DFT results

Formula; Space group; System; Method; Remark; Result
IrIn3; Pnma; (100) surface, 7.5 Å film; HSEsol; -; DOS within ~0.4 eV of E_F 0.373 states/eV per atom
Mo4Cr3; P6/mmm; V_Mo[0] center (15-fold site), Cr-rich limit, 28-atom supercell; PET-OMat-S (machine-learned potential); -; formation energy E_f 3.52 eV
rock-salt InP; -; As_P center, on 1 of 27 sublattice sites; GAM; doubtful; DOS within ~0.4 eV of E_F 0.441 states/eV per atom
Ba2MgAu4Ge3; C222; In_Ge center (5-fold site), on 1 of 9 sublattice sites; r2SCAN+SOC; -; DOS within ~0.4 eV of E_F 0.422 states/eV per atom